Computed values

PET-OMAD-S (machine-learned potential) predicts that Ti5NbIr6 (Immm) has a mean atomic volume of 14.7 Å^3/atom.
DFT-PBEsol gives Ta5V3N8 (Amm2) (remark: without LO-TO splitting) a highest optical phonon frequency at Γ of 724 cm-1.
DFT (LDA) predicts that C13H11Br2N2Sb (Cm) (+2% biaxial strain in the (001) plane, other dimensions held) (remark: doubtful) has a hole effective mass mh* harmonically averaged over directions of 6.869 m_0.
DFT-r2SCAN predicts that Ti4CoCu (P4/mmm) has a magnetic moment of 0.12 Bohr magnetons per atom.